With r²SCAN+rVV10, we obtain for the reaction PH3(g) + Cl* → PH2* + HCl(g) (exchange with a surface group; the two bonds swap partners) at a surface Si atom on Cl-terminated Si(111) (lateral cell size 1.15 nm²) a newly formed P–Si bond distance in the final state of 2.27 angstrom.